Simulation summary

r2SCAN predicts that BaSr2UN4 (Fmm2, No. 42) has a lattice thermal conductivity in its best direction at 300 K by the Boltzmann equation in r2SCAN of 5.66 W/(m K).